First-principles data

- MoB3 (space group R-3m, rhombohedral), +1.6% biaxial strain parallel to (0001): CHGNet 0.3.0 (machine-learned potential) strain energy per atom 4.789 meV atom⁻¹, average of the two in-plane principal stresses (tension taken as positive) 5.139 GPa